Simulation summary

With r²SCAN with HSE06 band edges, we obtain for a Sr-site vacancy in SrSiN2 [P21/c] a unpaired electrons (charge -1) of 1 and a unpaired electrons (charge -2) of 0.00.

With r²SCAN with HSE06 band edges, we obtain for Li incorporated on the Sn sublattice in Sn2O(SO4) [P-421c] (site 8e at 0.02 0.29 0.76) a unpaired electrons (charge +1) of 0.00, a unpaired electrons (charge 0) of 1 and a unpaired electrons (charge -1) of 0.00.

Calculations on Zr incorporated on the Ac sublattice in AcCl3 (actinium chloride) [P63/m] with r²SCAN+rVV10 with HSE06 band edges yield a unpaired electrons (charge +1) of 0.00, a unpaired electrons (charge 0) of 1, a unpaired electrons (charge -1) of 2 and a unpaired electrons (charge -2) of 3.

Calculations on Mn incorporated on the Mg sublattice in BaMgO2 (barium magnesium oxide) [P4/nmm] with r²SCAN with HSE06 band edges yield a unpaired electrons (charge +3) of 2, a unpaired electrons (charge +2) of 3, a unpaired electrons (charge +1) of 4 and a unpaired electrons (charge 0) of 5.

With r²SCAN with HSE06 band edges, we obtain for Ge vacancy in LaGeBO5 [P31] a unpaired electrons (charge +2) of 0.00, a unpaired electrons (charge +1) of 1, a unpaired electrons (charge 0) of 0.00, a unpaired electrons (charge -1) of 1, a unpaired electrons (charge -2) of 0.00 and a unpaired electrons (charge -4) of 0.00.

With r²SCAN with HSE06 band edges, we obtain for the Ga self-interstitial in AgGaS2 (silver gallium sulfide) [Pna21] (remark: further charges may be stable) a unpaired electrons (charge +3) of 0.00, a unpaired electrons (charge +2) of 1 and a unpaired electrons (charge +1) of 0.00.

With r²SCAN with HSE06 band edges, we obtain for the C self-interstitial in B2CS [I-42d] (remark: further charges may be stable) a unpaired electrons (charge +2) of 0.00, a unpaired electrons (charge +1) of 1 and a unpaired electrons (charge 0) of 2.

With r²SCAN with HSE06 band edges, we obtain for N incorporated on the O sublattice in YScO3 (yttrium scandium oxide) [P63cm] (site 4b at 1/3 2/3 0.25) a unpaired electrons (charge +3) of 0.00, a unpaired electrons (charge +2) of 1, a unpaired electrons (charge +1) of 0.00, a unpaired electrons (charge 0) of 1 and a unpaired electrons (charge -1) of 0.00.